Simulation summary

rev-vdW-DF2 run on Mo(CO)2(NO) adsorbed on Mo(110) (remark: some starts fell apart, so it may be short-lived) finished: Mo-O bond length within the adsorbate = 2.08 Å, Mo-N bond length within the adsorbate = 2.12 Å, N-O bond length within the adsorbate = 1.45 Å